Task: estimate the DD-PBE0 on HSE06 geometries result for V_P-Te_P in gallium phosphide (GaP) (charge +1, spin 1/2, about C1 symmetry, nucleus: P with 4 Ga at 2.33 to 2.37 Å, 2.37 Å from the atom with the most spin) (remark: this charge is never the stable one; the isotropic part lacks core polarization).
Answer: isotropic ³¹P hyperfine coupling a 100 MHz and axial ³¹P hyperfine coupling b (A∥ = a + 2b) 18.2 MHz